FeBa₂As₂O₆ (space group C2/m); r2SCAN+U; mean Fe spin magnetic moment including the spin polarization it induces: 4 μ_B
Mn₂Cs₃Br₇ (space group I4/mmm); r2SCAN+U+rVV10; mean Mn spin magnetic moment including the spin polarization it induces: 5 μ_B
CdCl2-type cobalt chloride (space group R3̄m); r2SCAN+U+rVV10; mean Co spin magnetic moment including the spin polarization it induces: 3 μ_B
VHf₄N₄ (space group I4/m); DFT-r2SCAN; mean V spin magnetic moment including the spin polarization it induces: 1.22 μ_B
IrRbCl₆ (space group R3̄m); r2SCAN+rVV10; mean Ir spin magnetic moment including the spin polarization it induces: 2 μ_B
Fe₂Na₂OSe₂ (space group I4/mmm); DFT-r2SCAN; mean Fe spin magnetic moment including the spin polarization it induces: 4 μ_B
CrMn₅O₈ (space group C2/m); DFT-r2SCAN; mean Cr spin magnetic moment including the spin polarization it induces: 2.86 μ_B
Bi2CrSe4Cl (space group C2/m); r2SCAN+rVV10; mean Cr spin magnetic moment including the spin polarization it induces: 3 μ_B
VSrF₆ (space group P1̄); r2SCAN+U; mean V spin magnetic moment including the spin polarization it induces: 1 μ_B
TiCrBiO₆ (space group P4₂nm); r2SCAN+U; mean Cr spin magnetic moment including the spin polarization it induces: 3 μ_B
VCr₃Na₄O₈ (space group R3̄m); DFT-r2SCAN; mean Cr spin magnetic moment including the spin polarization it induces: 2.92 μ_B; mean V spin magnetic moment including the spin polarization it induces: 1.91 μ_B
GdTeAt (space group Pmmn); r2SCAN+rVV10; mean Gd spin magnetic moment including the spin polarization it induces: 7 μ_B